According to DFT (PBEsol), ScAl2N3 in Cm, No. 8 (remark: doubtful: it includes the strain energy of another functional's geometry) has an E_f of -1.49 eV/atom.